{"compound": "tetragonal Au4GeO4", "space_group": "P42/n, No. 86", "method": "r2SCAN", "bulk modulus B [GPa]": 84}
{"compound": "cubic Ir3Nb", "space_group": "Pm-3m, No. 221", "system": "Pd incorporated on the Ir sublattice (Pd_{Ir}), 1 in 24", "method": "r2SCAN", "near-Fermi-level density of states (DOS, window half-width ≈ 0.4 eV) [states/eV per atom]": 0.385}
{"compound": "monoclinic Ga3InN2As2", "space_group": "Pm, No. 6", "system": "neutral missing Ga atom (V_{Ga}) (site 1 of 3), 32-atom cell, from the pure elements", "method": "PET-OMat-S (machine-learned potential)", "formation enthalpy [eV]": 1.82}
{"compound": "cubic FeTa3", "space_group": "Pm-3n, No. 223", "method": "r²SCAN+rVV10", "near-Fermi-level density of states (DOS, window half-width ≈ 0.4 eV) [states/eV per atom]": 0.674}
{"compound": "cubic GaPtZrLi(1 1 0)", "space_group": "F-43m, No. 216", "system": "11.1 Å film", "method": "HSE12", "remark": "doubtful: it includes the strain energy of another functional's geometry", "surface energy σ [J m⁻²]": 1.91}
{"compound": "monoclinic Co2Fe(1 1 0)", "space_group": "C2/m, No. 12", "system": "3.4 Å film", "method": "r2SCAN", "magnetic moment [μB/atom]": 2.34}
{"compound": "RbK2NbO4", "space_group": "I-42m", "system": "(100) surface, 5.9 Å film", "method": "HISS", "theoretical Eg (direct) [eV]": 5.166}
{"compound": "MnIr5", "system": "(010) film, about 11 Å thick, with Pt for the outermost Ir", "method": "LDA", "work function Φ [eV]": 5.65}
{"compound": "Ti6GaC", "space_group": "R-3", "system": "N substituting for C, 1 in 4", "method": "PBEsol", "substitution energy [eV]": -2.33}
{"compound": "orthorhombic Al2Cu2PdFeHf2", "space_group": "Pmm2, No. 25", "system": "Ni incorporated on the Pd sublattice (Ni_{Pd}), 1 in 4", "method": "BEEF-vdW", "remark": "doubtful: it includes the strain energy of another functional's geometry", "substitution energy [eV]": 0.29}
{"compound": "cubic SnInAu", "space_group": "F-43m, No. 216", "system": "Ga incorporated on the In sublattice (Ga_{In}), 1 in 8", "method": "PBEsol", "substitution energy [eV]": 0.10}
{"compound": "tetragonal RhTa2", "space_group": "I4/mcm, No. 140", "method": "PBEsol", "enthalpy of formation [eV/atom]": -0.30}
{"compound": "rhombohedral CuAu(11-20)", "space_group": "R-3m, No. 166", "system": "12.7 Å film", "method": "PBEsol", "near-Fermi-level density of states (DOS, window half-width ≈ 0.2 eV) [states/eV per atom]": 0.342}
{"compound": "trigonal Nb2TaCN2", "space_group": "P3m1, No. 156", "system": "neutral Nb-on-Ta antisite (Nb_{Ta}) (site 2 of 2), 48-atom cell, from the pure elements", "method": "HSE06", "remark": "doubtful: it includes the strain energy of another functional's geometry", "formation enthalpy [eV]": -0.06}
{"compound": "Ca3IrO6", "space_group": "R-3", "method": "r2SCAN", "remark": "doubtful: the cells may be in different spin or electronic states, so their differences needn't come from the stated change", "theoretical bandgap energy [eV]": 0.00}
{"compound": "SnSSe", "system": "neutral S-on-Se antisite (S_{Se}) in a sheet, 24-atom cell, from the pure elements", "method": "rSCAN", "remark": "doubtful: it includes the strain energy of another functional's geometry", "formation enthalpy [eV]": -0.12}